DFT results

O at a subsurface interstitial site of FM Ni(100), 1.8 O atoms/nm², lowest-energy site 2.15–4.3 Å below the surface
functional: rev-vdW-DF2
Δz of O from the topmost clean-surface atoms (positive outward): -3.36 angstrom
d_min(O–Ni): 1.89 angstrom
O Bader charge: -0.98 e
magnetic moment change of the slab: 0.0 μB

the transition state for diffusion of O into the stepped Rh(211) surface, 1.4 O atoms/nm², between its most stable site up to 2.15 Å deep and that 2.15 to 4.3 Å deep
functional: rev-vdW-DF2
Δz of O from the topmost clean-surface atoms (positive outward): -3.00 angstrom
d_min(O–Rh): 1.87 angstrom
O Bader charge: -0.84 e